Computed values

## CsClF4 (space group Cmmm)
HSE06, of the electrons alone, at long wavelengths results
birefringence: 0.217
refractive index: 1.483

## MgNi2Sb (space group Fm-3m), compare: mixture
BEEF-vdW results
formation energy in BEEF-vdW: -0.218 eV per atom
spread of the formation energy over BEEF-vdW's ensemble: 0.112 eV per atom
spread of the energy above the mixture of its competing phases: 86 meV per atom
share of the ensemble in which it lies below the mixture of its competing phases: 25 %

## AlB2-type NbB2 (space group P6/mmm)
DFT (PBEsol) results
phonon-limited resistivity at 300 K along the best direction: 8.37 μΩ cm
ratio of the highest to the lowest resistivity by direction: 1.03
phonon-limited resistivity at 77 K by Ziman's formula: 0.71 μΩ cm
rise of the phonon-limited resistivity with temperature at 300 K: 0.45 % per K
Drude lifetime of the electrons at 300 K: 7.9 fs
plasma energy in PBEsol: 8.52 eV

## BaMgRh2H4 (space group P4/mmm)
r²SCAN+rVV10 results
spin polarisation of the current, negative for the minority spin: 0.0 %
root-mean-square Fermi velocity: 8.06 10⁵ m/s
lowest plasma frequency of any direction: 3.65 eV
resistivity times mean free path: 13.2 10⁻¹⁶ Ω m²
resistivity times mean free path, along the best axis: 10.8 10⁻¹⁶ Ω m²
resistivity times mean free path, along the worst axis: 23.4 10⁻¹⁶ Ω m²

## SnHPO3 (space group Cc, no. 9)
r²SCAN+rVV10 results
density: 3.94 g/cm³
energy above competing phases: 5 meV/atom
cohesive energy: 4.65 eV/atom

## AlAg2Li (space group Fm-3m, no. 225)
DFT (r2SCAN) results
formation energy: -0.22 eV/atom

## Sc2CuRbSe4 (space group Cmcm, no. 63)
r²SCAN+rVV10 results
density: 4.92 g/cm³
energy above competing phases: 28 meV/atom
cohesive energy: 4.60 eV/atom

## Na3AsS4 (space group P6_3mc, no. 186)
DFT (r2SCAN) results
formation energy: -0.85 eV/atom